Computed values

DFT (PBEsol) predicts that RuCuAl12 (Amm2, no. 38) (at 10 GPa) has a density of states within about 0.4 eV of the Fermi level of 0.389 states/eV per atom.
AM05 gives Ti3Mo3Al2C4 (P-3m1) (remark: doubtful: the average over energy may be far from the value at the Fermi level itself, and can even change the other way) a density of states within about 0.4 eV of the Fermi level of 0.450 states/eV per atom.